## hydroxylated ZrO$_{2}$($\bar{1}$11) (monoclinic) bearing 2.3 terminal OH/nm², 2.3 bridging OH/nm² and 2.3 H$_{2}$O/nm², etch step *Zr + *OH + HF(g) + NH3(g) → *Zr-F + H2O(g) + NH3(g) (HF turning OH into H2O, with NH3 as the proton's relay), simulation box with 1.33 nm² in-plane area
HSE06-D3(BJ)//r²SCAN+rVV10 results
remark: not checked against measurements; the product is barely a minimum
reaction energy (from the separated reactants to the adsorbed products, before desorption): -2.01 eV

## Mg-doped, O-deficient Pca2_1 Hf$_{0.5}$Zr$_{0.5}$O$_{2}$ with Mg on 3.12% of cation sites and O vacancies on 1.56% (charge-compensating) plus 1.56% (uncompensated) of the O sites, stress-free, Zr$_{16}$Hf$_{15}$MgO$_{62}$ SQS supercell, one configuration
r²SCAN+rVV10 results
volume per cation site: 33.39 Å³
mean polar displacement of the anions from their fluorite sites: 0.271 Å

## Ge(111) with one H on each top Ge atom, etch step (*Ge)GeF3 + F(g) → *Ge• + GeF4(g) (F• breaking the last Ge-Ge back bond), periodic surface cell, 1.25 nm² in area
rev-vdW-DF2//r²SCAN+rVV10 results
remark: not checked against measurements
reaction energy (from the separated reactants to the separated products, at the best site found): -2.51 eV

## SiH$_{2}$(SiH$_{3}$)-H cluster (silicon model) with its Si-H bond oxidized by H$_{2}$O$_{2}$ and NH$_{3}$ in aqueous solution, 3 additional explicit water molecules, 1 M preassociated etchant, stepwise oxidation
PBE0-D3(BJ)/SMD//B3LYP-D4 results
remark: this method missed its lab check
Gibbs energy of the reactant complex relative to the separated reactants (25 °C): 27.2 kJ/mol
Gibbs energy of the first transition state relative to the separated reactants (Si-O forms, 25 °C): 64.5 kJ/mol
Gibbs energy of the intermediate relative to the separated reactants (adduct, 25 °C): 58.7 kJ/mol
Gibbs energy of the second transition state relative to the separated reactants (H-O forms, Si-H breaks and O-O breaks, 25 °C): 96.3 kJ/mol
Gibbs energy of the product complex relative to the separated reactants (25 °C): -390.5 kJ/mol

## 3C-GaP, defect pair of a tellurium-for-phosphorus substitution and a hydrogen interstitial, minimum-energy configuration at every charge state
hybrid DFT (HSE06) results
remark: not checked against measurements
relaxation volume (charge 0): 17.8 Å³
slope of the formation energy with tensile biaxial strain in the (001) plane (charge 0): -111 meV/%
slope of the formation energy with tensile strain under uniaxial stress along [110] (charge 0): -54 meV/%

## amorphous InGaZnO$_{4}$ with a low mass density of 5.53 g cm⁻³, O atom (neighbours Ga at 1.85 Å (which has 4 O), Ga at 1.87 Å (4 O), In at 2.21 Å (5 O); 2.94 Å from the defect) at an O vacancy (charge 0; the missing O was bonded to 2 In and 1 Ga; nearest metals Ga at 1.8 Å, In at 1.8 Å, In at 2.7 Å, Ga at 2.9 Å and Zn at 3.3 Å), spectral broadening 1 eV, measured ZnO peak used as the energy calibration standard
r²SCAN with a full core hole results
remark: such values missed their lab check; a learned potential made the glass
onset of the O K-edge absorption (where the cross-section reaches 0.25 Mb): 532.20 eV
centroid of the O K-edge absorption (over 528 to 548 eV): 538.84 eV
peak energy of the O K-edge absorption (1st of 4 peaks): 534.8 eV
peak energy of the O K-edge absorption (2nd of 4 peaks): 539.0 eV
peak energy of the O K-edge absorption (3rd of 4 peaks): 542.3 eV
peak energy of the O K-edge absorption (4th of 4 peaks): 545.2 eV

## the gas-phase addition W((CH3)3CN)2(N(CH3)2)2 + CH3OH → W((CH3)3CNH)((CH3)3CN)(N(CH3)2)2(CH3O)
transition-state theory with Eckart tunneling on ωB97M-V//ωB97X-D3(BJ) results
remark: not checked against measurements; may be far slower at low pressure
log10 of the reaction probability per collision (100 °C, high-pressure limit): -10.7
log10 of the reaction probability per collision (200 °C, high-pressure limit): -9.9
log10 of the reaction probability per collision (300 °C, high-pressure limit): -9.3
log10 of the reaction probability per collision (400 °C, high-pressure limit): -8.8

## α-Al$_{2}$O$_{3}$, defect pair of a zinc-for-aluminum substitution and a zinc-for-aluminum substitution, charge -1, spin 1/2, about C1 symmetry, nucleus: O with 3 Al at 1.82 to 1.95 Å and 1 Zn at 2.15 Å, 2.78 Å from the atom with the most spin
DD-PBE0 on HSE06 geometries results
remark: HSE06, which gave the structure, may spread the hole too far
isotropic ¹⁷O hyperfine coupling a: -11.6 MHz
axial ¹⁷O hyperfine coupling b (A∥ = a + 2b): -12.6 MHz
net spin on the atom (in its Voronoi cell): 0.070 electrons

## isolated slab with 6 metal-atom layers built from bulk P42/nmc ZrO$_{2}$ in the (101) orientation, indexed using lattice parameters 3.6, 3.6 and 5.2 Å, nothing adsorbed, 1 Mg-for-Zr substitution(s) with 1 O vacancy per 45 Å² cell, dopants at the film center
LDA on r²SCAN+rVV10 geometries results
remark: not checked against measurements; the doped film is only metastable; includes a rearrangement of a face
solution energy (taking up rock-salt MgO and giving off monoclinic ZrO2): 1.420 eV per Mg
magnitude of the change on doping in the vacuum-level step: 0.32 eV

## clean (111) surface of Cu$_{2}$O, surface Cu atom (bonded to H and O, and to 2 Si of the adsorbate; 0.1 Å below the adsorbate-free surface's top heavy atom) beside reacted Si2H6 (split into SiH3 (on Cu and O) and SiH3 (on Cu)), at a coverage of 0.81/nm²
HSE06 ΔSCF on r²SCAN+rVV10 geometries results
remark: its lab check passed, but had no case like this; another termination may be more stable; the surface is metastable, as it has a lower form; includes a rearrangement of the slab; other products may be lower; less sure for a transition metal in a compound
core-level Cu 2p3/2 binding-energy shift (relative to the substrate's own line): 0.97 eV

## germanium adatom on free-standing monolayer hexagonal BN
rev-vdW-DF2 results
remark: the conduction band edge is a weakly bound state; such values missed their lab check
transition level below conduction band (+2/+1): 6.24 eV
transition level below conduction band (+1/0): 3.78 eV
transition level below conduction band (0/-1): 0.19 eV

## ordered Mg$_{0.5}$Zn$_{0.5}$Se in P$\bar{4}$m2, No. 115, lanthanum-for-zinc substitution, alloy with ordered site occupancies, growth conditions best suited to forming the defect, μ_La − μ_La(elemental) = -3.4 eV, μ_Zn − μ_Zn(elemental) = -0.01 eV
r²SCAN+rVV10 with HSE06 band edges results
remark: not converged with the cell's size; not checked against measurements
formation energy with Fermi level at valence band top (charge +1): -0.16 eV
formation energy with Fermi level at valence band top (charge -1): 5.81 eV
formation energy with Fermi level in mid gap: 1.31 eV